When a neutral In vacancy (3-fold site) in InAlO3 [R3] (40-atom cell) is calculated with LDA, the total spin moment per cell is 3 Bohr magnetons and the largest local spin magnetic moment μ_spin is 0.581 Bohr magnetons.

We ran PET-OMAD-S (machine-learned potential) on the (110) surface of Ta4Ru [I4/m] (5.1 Å film) and found that its surface energy γ is 3.2 J/m^2.

We ran PBEsol on Ag3Cu7 [P4/mmm] (remark: without LO-TO splitting) and found that its ω_max(Γ) is 245 1/cm.

When a thin (110)-oriented layer of Ti2WRh (thickness ~9 Å, Hf replacing the outermost Ti atoms) is calculated with PBEsol, the density of states N(E) averaged over approximately E_F ± 0.2 eV is 0.972 states/eV per atom.

When a cadmium substitutional on gallium in Ag2GaBO4 [I-4, No. 82] (substituted fraction x = 1/5) is calculated with MACE-MPA-0 (machine-learned potential), the substitution energy E_sub is 2.4 eV.

When a zinc substitutional on aluminum (site 2 of 2) in V12Al3Ge [Pmmm, No. 47] (substituted fraction x = 1/6) is calculated with r2SCAN, the lattice parameter along the a axis is 4.706 Å, the lattice constant b is 4.748 Å, the c-axis length is 9.683 Å, the doped-site bond distance d_avg, averaged over the 12 nearest neighbours is 2.681 Å and the ΔV_atom/V_atom is -0.336 %.

We ran optB86b-vdW on a tin substitutional on bismuth (site 2 of 2) in barium bismuthate [P-1, No. 2] (substituted fraction x = 1/6) and found that its density of states N(E) averaged over approximately E_F ± 0.4 eV is 0.122 states/eV per atom.

We ran LDA on MgRhSb [F-43m, No. 216] and found that its theoretical energy gap is 0.0 eV.

We ran r2SCAN on LaRhPtAl2 [P4/nmm, No. 129] and found that its E_form is -1.1 eV atom⁻¹.

When a neutral Ag vacancy in BaAg2ZnF8 [P-1] (36-atom cell, from the pure elements) is calculated with PBEsol, the E_form is 1.4 eV.

Experimentally, bulk ZrSe2 (P-3m1) has a band gap of 1.2 eV. We ran r2SCAN on the (100) zirconium diselenide surface [Pca21, No. 29] (10.0 Å slab) and found that its theoretical energy gap is 1.1 eV.

When Cs2CoSeSF [P3m1] is calculated with PBEsol (remark: doubtful), the hole effective mass (harmonic mean over directions) is 2.586 m_0.

We ran HSE06 on a neutral Ru vacancy (next to 4 Nb and 8 Ru) in TaNbRu5Co [P4/mmm] (32-atom cell) and found that its density of states N(E) averaged over approximately E_F ± 0.4 eV is 0.806 states/eV per atom.

When the (100) BaSr2Ga2Si2 surface [Immm, No. 71] (10.4 Å slab) is calculated with HSE06, the WF is 3.2 eV.

When GeSi4C2 [Cm] is calculated with r2SCAN, the density of states N(E) averaged over approximately E_F ± 0.4 eV is 0.162 states/eV per atom.

We ran HSE06 on the (110) Zn2PAt surface [I-42d, No. 122] (8.5 Å slab) and found that its IP is 6.1 eV.

When HfZrS2Se2 [Cm, No. 8] is calculated with r2SCAN+D3(BJ), the cell volume per atom is 24 Å³ per atom.

We ran HSE12s on D022 TaPd3 [I4/mmm] and found that its density of states N(E) averaged over approximately E_F ± 0.4 eV is 0.290 states/eV per atom.

We ran vdW-DF on AgZn4 [I4/mmm] and found that its theoretical energy gap is 0.0 eV.

When the (010) Mn2Ta2O7 surface [C2/m, No. 12] (8.9 Å slab) is calculated with HSE06 (remark: not the ground state), the IP is 6.6 eV.

We ran PBEsol on neutral interstitial nitrogen in HfZr2MoN4 [P3m1, No. 156] (32 atoms/cell) and found that its density of states N(E) averaged over approximately E_F ± 0.4 eV is 0.372 states/eV per atom.

We ran r2SCAN on Pd substituting for Ir (next to 4 In and 8 Ir) in Ir6InAl [P4/mmm] (1 in 24) and found that its density of states N(E) averaged over approximately E_F ± 0.4 eV is 0.904 states/eV per atom.

When a niobium substitutional on tungsten (next to 8 V and 6 W) in TaV2W3 [P4/mmm, No. 123] (substituted fraction x = 1/12) is calculated with r2SCAN, the substitution energy E_sub is 0.2 eV.

We ran r2SCAN+rVV10 on a two-dimensional structure of CoRe2O8 [P-3m1, No. 164] (1 monolayer) and found that its energy of cleavage is 0.5 J/m^2.

When PtCu8 [I4/mmm] is calculated with PBEsol, the density of states N(E) averaged over approximately E_F ± 0.4 eV is 0.306 states/eV per atom.

When neutral antisite hafnium on the platinum sublattice (site 2 of 3) in Ca2HfPt4Ga3 [P-4m2, No. 115] (30 atoms/cell) is calculated with PBEsol, the density of states N(E) averaged over approximately E_F ± 0.4 eV is 0.567 states/eV per atom.

We ran HSE06 on the (11-20) surface of V4W [R-3m] (8.5 Å film) and found that its density of states N(E) averaged over approximately E_F ± 0.2 eV is 0.845 states/eV per atom.

We ran PBEsol on V substituting for Nb in FeNbGe2 [P4/nmm] (1 in 8) and found that its density of states N(E) averaged over approximately E_F ± 0.4 eV is 0.636 states/eV per atom, its spin polarization around the Fermi energy is -26.96 %, its total spin moment per cell is 21.27 Bohr magnetons and its largest local spin magnetic moment μ_spin is 2.468 Bohr magnetons.

When the (001) surface of BiGaO3 [P21/c] (7.5 Å film) is calculated with HSE06, the IP is 6.5 eV.

When BaCo2N2 [I4/mcm, No. 140] is calculated with SOGGA11, the density of states N(E) averaged over approximately E_F ± 0.4 eV is 0.300 states/eV per atom.

When the (100) CaAl2Se4 surface [I422, No. 97] (7.4 Å slab) is calculated with PET-MAD-S 1.6 (machine-learned potential), the surface energy γ is 0.2 J/m^2.

When the (001) Ca2RhF8 surface [C2/m, No. 12] (12.7 Å slab) is calculated with r2SCAN+D3(BJ), the IP is 6.5 eV.